DFT results

Calculations on Li$_{2}$HCl [No. 166] ((0001) biaxial strain, ε = +2%) with PBEsol yield a m$_{h}$* (harmonic average over directions) of 0.753 m₀, a strain energy per atom of 1.935 meV per atom and an average in-plane stress (tensile positive) of 1.647 GPa.
Calculations on tin(II) oxide [No. 87] ((100) biaxial strain, ε = +2.4%) with r²SCAN+rVV10 yield a m$_{h}$* (harmonic average over directions) of 1.157 m₀, a strain energy per atom of 3.128 meV per atom and an average in-plane stress (tensile positive) of 1.046 GPa.
With HSE06+D3, we obtain for C$_{19}$H$_{14}$F$_{6}$N$_{2}$ [No. 2] (remark: doubtful) a m$_{h}$* (harmonic average over directions) of 6.266 m₀.
Calculations on Sr$_{3}$Ga$_{3}$Si$_{2}$SbO$_{14}$ [No. 150] with WC (remark: doubtful) yield a m$_{h}$* (harmonic average over directions) of 4.558 m₀.
With r2SCAN, we obtain for Ag$_{2}$GeS$_{3}$ [No. 36] ((100) biaxial strain, ε = +2.4%) a m$_{h}$* (harmonic average over directions) of 1.288 m₀, a strain energy per atom of 5.871 meV per atom and an average in-plane stress (tensile positive) of 1.822 GPa.
With rVV10, we obtain for C$_{2}$HI$_{5}$ [No. 62] (P = 1.5 GPa) a m$_{h}$* (harmonic average over directions) of 1.497 m₀.
Calculations on SiCl$_{3}$ [No. 148] (-2.4% biaxial strain in (0001), no Poisson relaxation) with rev-vdW-DF2 (remark: doubtful) yield a m$_{h}$* (harmonic average over directions) of 2.271 m₀.
With TPSS, we obtain for Ca$_{3}$Mg$_{6}$BiSb$_{2}$As$_{3}$ [No. 157] a m$_{h}$* (harmonic average over directions) of 0.251 m₀.